Computed values

bare Mo(110) as against amorphous SiO2 with 4.1 × 10¹⁴ OH/cm², initial uptake of tetrakis(dimethylamido)molybdenum after the inhibitor (dimethylamino)trimethylsilane (100 Pa; a full layer wherever it stays), precursor at 10 Pa by transition-state theory on rev-vdW-DF2//r2SCAN+rVV10 (no better than guessing on published processes) (remark: this method missed its lab check on sticking probabilities; first steps on ideal surfaces, not a film's selectivity; one patch of a glass that a learned potential made; the slab has a lower form; this approach missed its lab check on selectivity; uptake on Mo(110) may be too high; uptake on SiO2 is rough) -> log10 of the uptake selectivity for Mo(110) over SiO2 (ratio of rates) at 150 °C 18.6, log10 of the uptake selectivity for Mo(110) over SiO2 (ratio of rates) at 250 °C 15.0